Computed values

Crystal & System & Method & Remark & Result \\
\hline
hydroxylated bixbyite In2O3(111), with 3.4 bridging OH per nm² & O atom (in CH4InO; bonded to H and In; accepting an H bond from O) of the adsorbed product of the step O-InMe2* + H2O → O-InMe(OH)* + CH4 (earlier: InMe3 binds at O-H and loses Me as CH4), coverage 0.56 per nm² & r2SCAN ΔSCF on r2SCAN+rVV10 geometries & its lab check passed, but had no case like this; the product may have lower forms & core-level O 1s binding energy (from the vacuum level of the adsorbate-free surface, calibrated to one measured line) 535.84 eV; core-level O 1s binding-energy shift (relative to the substrate's own line) 1.97 eV; initial-state part of the O 1s shift (relative to the substrate's own line) 0.36 eV; final-state (screening) part of the O 1s shift (relative to the substrate's own line) 1.61 eV \\
ZnO(0001) (wurtzite, hydroxylated, 5.6 bridging OH/nm²) & surface O atom (bonded to H and Zn; accepting an H bond from N, accepting an H bond from O; 0.6 Å above the adsorbate-free surface's top heavy atom; one of 2 alike) beside intact adsorbed NH3, surface concentration Γ = 0.92 nm⁻² & r2SCAN ΔSCF on r2SCAN+rVV10 geometries & the slab has an unscreened polarization field; the slab's own field lowers the top's lines by roughly 0.2 eV against the substrate's; a bond of the surface opens & core-level O 1s binding energy (from the vacuum level of the adsorbate-free surface, calibrated to one measured line) 533.89 eV; core-level O 1s binding-energy shift (relative to the substrate's own line) 0.61 eV; initial-state part of the O 1s shift (relative to the substrate's own line) -0.66 eV \\
hydroxylated monoclinic HfO$_{2}$(-111) surface (2.3 terminal OH/nm², 2.3 bridging OH/nm²) & surface O atom (bonded to H and Hf, and to Cu of the adsorbate; 0.1 Å above the adsorbate-free surface's top heavy atom) beside the adsorbed product of the step O-H* + Cu(hfac)(vtms) → O-Cu(vtms)* + Hhfac (vtms = vinyltrimethylsilane), surface concentration Γ = 0.76 nm⁻² & HSE06 ΔSCF on r2SCAN+rVV10 geometries & its lab check passed, but had no case like this; the product may have lower forms & core-level O 1s binding energy (from the vacuum level of the adsorbate-free surface, calibrated to one measured line) 536.51 eV; core-level O 1s binding-energy shift (relative to the substrate's own line) 1.32 eV \\
La$_{2}$O$_{3}$(0001) (hexagonal, hydroxylated, 10.0 OH/nm²) & surface O atom (bonded to 2 H and La; donating an H bond to O; 0.7 Å above the adsorbate-free surface's top heavy atom) beside reacted SiHCl3 (split into Cl2HSi (on O) and Cl (on La)), surface concentration Γ = 0.83 nm⁻² & r2SCAN ΔSCF on r2SCAN+rVV10 geometries & its lab check passed, but had no case like this; one of several forms of this termination; the surface is metastable, as it has a lower form; other products may be lower; a little less sure, as it converged slowly & core-level O 1s binding energy (from the vacuum level of the adsorbate-free surface, calibrated to one measured line) 536.14 eV \\
hydroxylated monoclinic ZrO2(-111), with 4.5 bridging OH per nm² & surface O atom (bonded to Zr, and to Zr of the adsorbate; accepting an H bond from O; 0.4 Å above the adsorbate-free surface's top heavy atom) beside the adsorbed product of the step O-Zr(C5H5)(NMe2)2* → O-ZrH(C5H5)(NMe2)* + MeN=CH2 (earlier: ZrCp(NMe2)3 binds at O-H and loses NMe2 as HNMe2), coverage 0.75 per nm² & r2SCAN ΔSCF on r2SCAN+rVV10 geometries & its lab check passed, but had no case like this; the product may have lower forms & core-level O 1s binding energy (from the vacuum level of the adsorbate-free surface, calibrated to one measured line) 534.27 eV; core-level O 1s binding-energy shift (relative to the substrate's own line) -0.39 eV; initial-state part of the O 1s shift (relative to the substrate's own line) -0.30 eV; final-state (screening) part of the O 1s shift (relative to the substrate's own line) -0.09 eV \\
OH-terminated α-cristobalite SiO$_{2}$(101) bearing 4.9 single Si–OH groups per square nanometer & surface O atom (bonded to Si, and to Ti of the adsorbate; 0.2 Å below the adsorbate-free surface's top heavy atom) beside the adsorbed product of the step O-Ti(C5Me5)(OMe)2* + O3 → O-Ti(OMe)2(C5Me5O3)* (earlier: Ti(C5Me5)(OMe)3 binds at O-H and loses OMe as MeOH), surface concentration Γ = 0.61 nm⁻² & HSE06 ΔSCF on r2SCAN+rVV10 geometries & its lab check passed, but had no case like this; the product may have lower forms & core-level O 1s binding energy (from the vacuum level of the adsorbate-free surface, calibrated to one measured line) 536.87 eV; core-level O 1s binding-energy shift (relative to the substrate's own line) -1.08 eV \\
clean anatase-TiO$_{2}$(101) slab & surface O atom (bonded to 2 Ti, and to Ta of the adsorbate; level with the adsorbate-free surface's top heavy atom; one of 2 alike) beside the adsorbed product of the step Ta(NMe2)5 → Ta(NMe2)4* + NMe2*, surface concentration Γ = 0.86 nm⁻² & PBEsol ΔSCF on r2SCAN+rVV10 geometries & its lab check passed, but had no case like this; the product may have lower forms & core-level O 1s binding energy (from the vacuum level of the adsorbate-free surface, calibrated to one measured line) 535.90 eV; core-level O 1s binding-energy shift (relative to the substrate's own line) 0.23 eV \\
(0001)-oriented α-Al$_{2}$O$_{3}$ with its surface hydroxylated to 15.3 bridging OH per nm² & O atom (in CH3AlClO3; bonded to 2 O) of the adsorbed product of the step O-AlMeCl* + O3 → O-AlCl(CH2-OOOH)* (earlier: AlMe2Cl monomer binds at O-H and loses Me as CH4), surface concentration Γ = 0.73 nm⁻² & r2SCAN ΔSCF on r2SCAN+rVV10 geometries & its lab check passed, but had no case like this; the product may have lower forms; less sure, as electrons probably drifted into a level that the hole pulls down & core-level O 1s binding energy (from the vacuum level of the adsorbate-free surface, calibrated to one measured line) 538.93 eV; core-level O 1s binding-energy shift (relative to the substrate's own line) 4.69 eV; final-state (screening) part of the O 1s shift (relative to the substrate's own line) 0.38 eV \\
pristine β-Si$_{3}$N$_{4}$(0001) & O atom (in CO; bonded to C) of reacted Mo(CO)6 (split into C5MoO5 (on N and Si) and CO (on N and Si)), surface concentration Γ = 0.67 nm⁻² & PBEsol ΔSCF on r2SCAN+rVV10 geometries & its lab check passed, but had no case like this; the surface is metastable, as it has a lower form; other products may be lower; less sure, as electrons probably drifted into a level that the hole pulls down & core-level O 1s binding energy (from the vacuum level of the adsorbate-free surface, calibrated to one measured line) 536.71 eV \\